Simulation summary

DFT-PBEsol predicts that the band of the skeletal bend at C bonded to O and Ru (mixed with the antisymmetric Ru-C stretch of C bonded to O and Ru; skeletal bend at Ru bonded to six C and N; the lower in wavenumber of 2 such; one mode per cell) at the reacting site after the step Ru(chd)(CO)3 → Ru(chd)(CO)2* + CO (chd = 1,3-cyclohexadiene) on β-Si3N4(0001) covered with NH2 (6.0 nm⁻²) and NH (6.0 nm⁻²) (1.5 nm² cell) (remark: not checked against measurements; the product may have lower forms) has an infrared band strength per cell for out-of-plane polarisation of 0.2 km/mol.
RPBE on r²SCAN geometries predicts that an excess Au atom in non-crystalline TiB2 (relaxed from the largest voids, mean over sites) (remark: not checked against measurements; a learned potential made the glass; the glass settled further at some sites) has a formation energy in the Au-rich limit (bulk Au reference) of 0.93 eV.